Calculations on SnGeSi$_4$N$_8$ (Pm, #6) (-0.5% biaxial strain in the (001) plane) with PBE yield a volume of 12 Å³/atom. With PBE, we obtain for AlGa$_3$P$_3$As (Cm, #8) a volume of 22 Å³/atom. With PBEsol, we obtain for the molybdenum vanadium niobium carbide MoV$_2$NbC$_4$ (Pmm2, #25) (at 5 GPa) a volume of 10 Å³/atom. Calculations on Sn$_5$Ge$_4$Si (Cm, #8) (+2% uniaxial strain along [010]) with PBEsol yield a volume of 28 Å³/atom. Calculations on Fe$_2$CoNi intermetallic (P4/mmm, #123) (-0.5% biaxial strain in the (001) plane) with MEAM (force field) yield a volume of 11 Å³/atom. With PBEsol, we obtain for Mn$_2$CoPd intermetallic (P4/mmm, #123) (+1% uniaxial strain along [001]) a volume of 13 Å³/atom. Calculations on the zirconium titanium chromium nitride Zr$_2$Ti$_2$CrN$_5$ (Immm, #71) (+4.5% uniaxial strain along [100]) with PET-OMat-S (machine-learned potential) yield a volume of 11 Å³/atom. Calculations on Pt2NiSi6 (Immm) with optB88-vdW yield a volume of 16 Å³/atom.